DFT results

Formula	Space group	Functional	Remark	Net magnetic moment [μB/atom]
CuInF6	P-31c	DFT (r2SCAN)	the magnetic order is undecided	0.00